## Pb$_{2}$HfTiO$_{6}$ (P4/mmm)
r²SCAN+rVV10 results
minimum optical phonon frequency ω$_{min}$ at the Γ point (imaginary modes negative): -167.2 cm-1

## zinc germanium nitride (P3m1)
PBE results
minimum optical phonon frequency ω$_{min}$ at the Γ point (imaginary modes negative): 118.3 cm-1

## LiOH (P4/nmm)
PBE+D3(BJ) results
minimum optical phonon frequency ω$_{min}$ at the Γ point (imaginary modes negative): 288.5 cm-1
average ε$_{∞}$: 2.372
zero-frequency electronic refractive index (directional average): 1.540
Δn (n$_{e}$ − n$_{o}$): -0.040
lab value: refractive index = 1.464

## ReNiBi (F$\bar{4}$3m)
MACE-MPA-0 (machine-learned potential) results
minimum optical phonon frequency ω$_{min}$ at the Γ point (imaginary modes negative): 86.86 cm-1

## rutile stannic oxide (P4$_{2}$/mnm), ε = +3% along [001], all other strain components zero
LDA results
minimum optical phonon frequency ω$_{min}$ at the Γ point (imaginary modes negative): 85.74 cm-1

## molybdenum disulphide, sheet, +2.4% equibiaxial in-plane strain
r2SCAN results
minimum optical phonon frequency ω$_{min}$ at the Γ point (imaginary modes negative): 274.8 cm-1

## GaAlPN (Pmm2)
LDA results
minimum optical phonon frequency ω$_{min}$ at the Γ point (imaginary modes negative): 153.0 cm-1

## CdMnSeTe (R$\bar{3}$m)
PET-OMat-S (machine-learned potential) results
remark: doubtful: it relaxed to a cell whose proportions differ from the given one's by over 8%
minimum optical phonon frequency ω$_{min}$ at the Γ point (imaginary modes negative): 31.76 cm-1

## InAlPAs (R3m)
MACE-MPA-0 (machine-learned potential) results
minimum optical phonon frequency ω$_{min}$ at the Γ point (imaginary modes negative): 63.16 cm-1

## MoWO$_{6}$ (P4mm)
PBE results
minimum optical phonon frequency ω$_{min}$ at the Γ point (imaginary modes negative): -365.2 cm-1

## indium monoselenide (Pnnm)
PBEsol results
minimum optical phonon frequency ω$_{min}$ at the Γ point (imaginary modes negative): 36.16 cm-1

## α-Ta2C (P-3m1), -1% biaxial strain in the (0001) plane
SevenNet-0 (machine-learned potential) results
minimum optical phonon frequency ω$_{min}$ at the Γ point (imaginary modes negative): 117.8 cm-1

## Al$_{4}$Sb$_{3}$As (P$\bar{4}$3m)
PBE results
minimum optical phonon frequency ω$_{min}$ at the Γ point (imaginary modes negative): 68.85 cm-1

## CsBrF (I4/mmm)
SevenNet-l3i5 (machine-learned potential) results
minimum optical phonon frequency ω$_{min}$ at the Γ point (imaginary modes negative): 36.91 cm-1

## Ca$_{2}$FeNbO$_{6}$ (P4/mmm)
CHGNet 0.3.0 (machine-learned potential) results
minimum optical phonon frequency ω$_{min}$ at the Γ point (imaginary modes negative): -159.6 cm-1

## Ga$_{3}$PAs$_{2}$ (P3m1)
GFN1-xTB (tight binding) results
minimum optical phonon frequency ω$_{min}$ at the Γ point (imaginary modes negative): 46.78 cm-1